Calculated properties

Formula & Space group & Functional & Remark & Energy of mixing from Ga2AlSb3 and Ga2AlAs3 in the F222 structure [meV/atom] \\
\hline
Ga$_4$Al$_2$Sb$_5$As & #21 & HISS & doubtful: the cell and its end members may not have kept one structure & 14.89 \\